Calculated properties

## Al5Ge3 (P1)
DFT-PBEsol results
density of electronic states g(E) within roughly 0.2 eV on either side of the Fermi level: 0.276 states/eV per atom
Voigt–Reuss–Hill shear modulus: 22.47 GPa
isotropic Young's modulus in the Voigt–Reuss–Hill (VRH) scheme: 59.45 GPa
VRH Poisson's ratio: 0.323
isotropic aggregate VP: 4.802 km/s
polycrystalline transverse sound velocity: 2.457 km/s

## NbTiZn2 (P4/mmm), -1% uniaxial strain along [100]
DFT-PBEsol results
density of electronic states g(E) within roughly 0.2 eV on either side of the Fermi level: 0.680 states/eV per atom
average Fermi velocity: 3.838 10⁵ m/s
strain energy per atom: 0.571 meV/atom
longitudinal stress in uniaxial tension (+) or compression (−): -1.210 GPa

## PoSn (F-43m)
r²SCAN+rVV10+SOC results
density of electronic states g(E) within roughly 0.2 eV on either side of the Fermi level: 0.355 states/eV per atom
average Fermi velocity: 5.520 10⁵ m/s

## FeTi4 (I4/m), +1.6% biaxial strain in the (001) plane, other dimensions held
DFT-r2SCAN results
density of electronic states g(E) within roughly 0.2 eV on either side of the Fermi level: 1.234 states/eV per atom
strain energy per atom: 7.545 meV/atom
mean biaxial stress (tension positive): 4.693 GPa

## F2Rb (I4/mmm), +3% uniaxial strain along [100]
DFT-r2SCAN results
density of electronic states g(E) within roughly 0.2 eV on either side of the Fermi level: 1.392 states/eV per atom
average Fermi velocity: 1.217 10⁵ m/s
strain energy per atom: 1.292 meV/atom
longitudinal stress in uniaxial tension (+) or compression (−): 0.813 GPa

## AgMoNi2 (I-4m2)
DFT-r2SCAN results
density of electronic states g(E) within roughly 0.2 eV on either side of the Fermi level: 0.913 states/eV per atom
average Fermi velocity: 2.503 10⁵ m/s
isotropically averaged Drude plasma energy: 3.682 eV
Drude plasma frequency for light polarized in the basal plane: 4.290 eV
Drude plasma frequency for light polarized along c: 1.968 eV
orientationally averaged ρλ figure of merit: 12.21 10⁻¹⁶ Ω m²

## Mo5NbTi2 (I4/mmm)
DFT-PBEsol results
density of electronic states g(E) within roughly 0.2 eV on either side of the Fermi level: 1.009 states/eV per atom
Voigt–Reuss–Hill shear modulus: 59.89 GPa
isotropic Young's modulus in the Voigt–Reuss–Hill (VRH) scheme: 164.9 GPa
elastic constant C11: 352.1 GPa
elastic constant C12: 155.9 GPa
elastic constant C13: 159.3 GPa

## C2N2Nb3Ti (Pmm2)
DFT-r2SCAN results
density of electronic states g(E) within roughly 0.2 eV on either side of the Fermi level: 0.352 states/eV per atom

## CuGePS (R3m), +2.25% shear strain between [1-100] and [11-20]
DFT-PBEsol results
density of electronic states g(E) within roughly 0.2 eV on either side of the Fermi level: 0.088 states/eV per atom
strain energy per atom: 1.035 meV/atom
shear stress τ: 0.820 GPa

## HfSiCSn (P3m1), on the lattice of GeSiCSn
DFT-r2SCAN results
density of electronic states g(E) within roughly 0.2 eV on either side of the Fermi level: 0.147 states/eV per atom

## TiZr2Al (I4/mmm), on the lattice of ScZr2Al
TM results
density of electronic states g(E) within roughly 0.2 eV on either side of the Fermi level: 1.010 states/eV per atom
average Fermi velocity: 2.708 10⁵ m/s

## MnNiO2 (Cmmm), at 8 GPa
DFT (LDA) results
density of electronic states g(E) within roughly 0.2 eV on either side of the Fermi level: 0.734 states/eV per atom
spin polarisation in the vicinity of the Fermi level: 13.28 %
maximum atom-resolved spin moment: 3.743 μB

## Ge2Pt (Pnnm)
DFT-PBEsol results
density of electronic states g(E) within roughly 0.2 eV on either side of the Fermi level: 0.360 states/eV per atom

## AgSbSn (I4mm)
BEEF-vdW results
density of electronic states g(E) within roughly 0.2 eV on either side of the Fermi level: 0.465 states/eV per atom

## C2NbZr2 (C2/c), on the lattice of Ta2NbC2
HISS results
density of electronic states g(E) within roughly 0.2 eV on either side of the Fermi level: 0.356 states/eV per atom

## ZrCuIn (F-43m)
GAM results
density of electronic states g(E) within roughly 0.2 eV on either side of the Fermi level: 0.210 states/eV per atom
average Fermi velocity: 2.594 10⁵ m/s
Voigt–Reuss–Hill shear modulus: 51.14 GPa
isotropic Young's modulus in the Voigt–Reuss–Hill (VRH) scheme: 126.8 GPa
elastic constant C11: 157.6 GPa
elastic constant C12: 43.20 GPa

## AgGe2NiY (I-4m2)
OFR2 results
density of electronic states g(E) within roughly 0.2 eV on either side of the Fermi level: 0.416 states/eV per atom

## Cu3Mo (Pm-3m)
MN15-L results
remark: not the ground state
density of electronic states g(E) within roughly 0.2 eV on either side of the Fermi level: 1.974 states/eV per atom
average Fermi velocity: 1.902 10⁵ m/s
maximum atom-resolved spin moment: 0.001 μB

## CoAu2CuSn2 (Immm), +1.5% uniaxial strain along [100], other dimensions held
DFT-HSE06 results
remark: not the ground state
density of electronic states g(E) within roughly 0.2 eV on either side of the Fermi level: 0.315 states/eV per atom
spin polarisation in the vicinity of the Fermi level: -15.45 %
maximum atom-resolved spin moment: 2.056 μB

## AlTa2 (I4/mmm)
rev-vdW-DF2 results
density of electronic states g(E) within roughly 0.2 eV on either side of the Fermi level: 0.980 states/eV per atom
average Fermi velocity: 2.982 10⁵ m/s

## LaAuAl (P-62m), on the lattice of LaNiAl
r²SCAN+rVV10+SOC results
remark: doubtful
density of electronic states g(E) within roughly 0.2 eV on either side of the Fermi level: 0.293 states/eV per atom

## B4MoSi (P6/mmm)
DFT-HSE06 results
density of electronic states g(E) within roughly 0.2 eV on either side of the Fermi level: 0.387 states/eV per atom

## Cd3Pd2 (P-3m1)
r²SCAN+rVV10 results
density of electronic states g(E) within roughly 0.2 eV on either side of the Fermi level: 0.353 states/eV per atom

## SSn3 (R-3c)
r²SCAN+rVV10 results
density of electronic states g(E) within roughly 0.2 eV on either side of the Fermi level: 0.490 states/eV per atom